First-principles data

Task: estimate the HISS result for an O vacancy with 2 of its neighboring O swapped for 2 N, near the a-SiO2/a-InGaZnO4 interface (a-SiO2 side of interface 1, d = 0.3 Å) (remark: one site in one model; involves a charge at which two N have bonded as N2 or its anion; the defect moves or rebonds away from this site; includes a wider rearrangement of the stack; an unsure charge correction; the same calculation in HSE06 missed its lab check).
Answer: ε(+6/+4) − E_VBM, a-InGaZnO4 1.29 eV and ε(+4/0) − E_VBM, a-InGaZnO4 2.61 eV